Computed values

1. orthorhombic ordered K₀.₂₅Rb₀.₇₅HPo (space group No. 44): hybrid DFT (HSE06) (remark: doubtful) calculated min. direct gap 0.632 eV
2. orthorhombic HfRuN₂ (space group No. 51): hybrid DFT (HSE06) mean density of states in a window of roughly ±0.2 eV centred on EF 0.294 states/eV per atom
3. cubic MgS (space group No. 216): mTASK calculated E_gap 6.25 eV
4. tetragonal ordered Cs₁.₅Rb₀.₅S (space group No. 115): DFT (r2SCAN) static relative permittivity 6.7